crystal & symmetry & method & net spin moment [μB per atom] \\
\hline
Ni9IrGe2 & Cmmm & DFT-r2SCAN & 0.39 \\